First-principles data

Task: estimate the MACE-MPA-0 (machine-learned potential) result for ZrCo2As2 (space group I4/mmm).
Answer: elastic stiffness c44 11.35 GPa, Poisson's ratio νH in the Hill approximation 0.424, longitudinal acoustic velocity (polycrystalline average) 4.575 km s⁻¹, shear sound speed (polycrystalline) 1.666 km s⁻¹ and θD^el 228.9 K

Task: estimate the MACE-MPA-0 (machine-learned potential) result for trigonal NbTa5C3 (space group P3m1).
Answer: elastic stiffness c44 96.65 GPa, Poisson's ratio νH in the Hill approximation 0.313, longitudinal acoustic velocity (polycrystalline average) 5.712 km s⁻¹, shear sound speed (polycrystalline) 2.978 km s⁻¹ and θD^el 413.1 K

Q: What does EAM (force field) give for tetragonal MoTa5 (space group P4/mmm)?
A: The elastic stiffness c44 is 88.30 GPa, the Poisson's ratio νH in the Hill approximation is 0.339, the longitudinal acoustic velocity (polycrystalline average) is 4.332 km s⁻¹, the shear sound speed (polycrystalline) is 2.140 km s⁻¹ and the θD^el is 275.1 K.

Q: What does SevenNet-0 (machine-learned potential) give for monoclinic Co2IrLa (space group C2/m)?
A: The elastic stiffness c44 is 14.02 GPa and the Poisson's ratio νH in the Hill approximation is 0.392.